* AlRu$_5$Ti$_2$B$_2$ (P4/mbm, #127): r2SCAN meta-GGA bulk modulus 257 GPa